First-principles data

*MoCl4 + *B → *MoCl3 + *BCl on Mo(110) was studied in optB88-vdW//rev-vdW-DF2 (remark: this method puts whole depositions too far uphill), where its reaction energy relative to isolated adsorbed species, without coadsorbate interactions equals 0.92 eV.
Within r2SCAN+rVV10//rev-vdW-DF2, the H-transfer step from adsorbed CH3C(CH2)CH3 to the Ru(10-15) surface, CH3C(CH2)CH3* → CH3C(CH)CH3* + H* (remark: not checked against measurements) is found to have a reaction energy relative to isolated adsorbed species, without coadsorbate interactions of -0.13 eV.